| Crystal | Symmetry | Theory | CIELAB lightness L* | CIELAB a* | b* (CIELAB color) | C* value in CIELAB color space |
|---|---|---|---|---|---|---|
| SrMg6Sn6 | #71 | DFT (r2SCAN) | 86 | -2 | -1 | 2 |
| W5N6 | #193 | DFT (r2SCAN) | 75 | -1 | 4 | 4 |
| TaMn | #221 | DFT (r2SCAN) | 81 | -1 | -1 | 1 |
| VRh5Ir6 | #71 | DFT (r2SCAN) | 90 | 0.00 | 1 | 1 |
| Hf2Zr2Pd | #12 | DFT (r2SCAN) | 79 | 2 | 4 | 4 |
| Sr2SnBi4 | #139 | r²SCAN+rVV10 | 90 | -2 | 8 | 8 |
| rocksalt DyBi | - | r²SCAN+rVV10 | 70 | 0.00 | 0.00 | 0.00 |
| Y2AgSn | Amm2 | DFT (r2SCAN) | 74 | -1 | 11 | 11 |